First-principles data

r²SCAN gives rhombohedral AlTi4Si2N8 in R-3m, no. 166 a calculated band gap of 0.00 eV.
HSE06 gives cubic Sr2Ir2O7 in Fd-3m, no. 227 a calculated band gap of 0.00 eV.
DD-r2SCANH with spin-orbit coupling gives tetragonal Cu2ZnHfTe4 in P-42m, no. 111 a calculated band gap of 2.19 eV.
HSE06 gives orthorhombic PtSnSe in Pbca, no. 61 a calculated band gap of 0.49 eV.